Compound & Space group & Case & Method & Remark & Result \\
\hline
Cr2FeCo3Ga2C2 & Fmmm & - & GGA-PBEsol & - & bulk modulus 210 GPa \\
Zn4S3Te & R3m & -4.5% [0001] uniaxial strain, lateral dimensions fixed & vdW-DF3-opt2 & - & energy relative to the unstrained cell 17.92 meV/atom; uniaxial stress, positive in tension -5.991 GPa \\
Mg2Co3Ga & R-3m & (0001) biaxial strain, ε∥ = +2%, ε⊥ = 0 & HSE & - & density of states within about 0.2 eV of the Fermi level 0.190 states/eV per atom; spin polarisation near the Fermi level 31.31 %; largest spin moment on one atom 2.034 μB \\
Hf2TiN & P63/mmc & - & r²SCAN & - & energy of formation -0.94 eV/atom \\
NaInZrSe3 & P21/m & - & r2SCAN+rVV10 & - & volume 25.0 Å³/atom \\
bismuthinite (Bi2S3) & Pnma & - & PET-OMAD-S+D3(BJ) (machine-learned potential) & - & highest zone-centre vibration of the computed cell 297.2 cm⁻¹ \\
Ga5P2As2Sb & Imm2 & - & LDA & - & hole mass (harmonic mean over directions) 0.107 m_e \\
LaGe5 & Immm & +0.75% biaxial strain in the (100) plane & r²SCAN & without LO-TO splitting & top optical phonon 217 cm-1 \\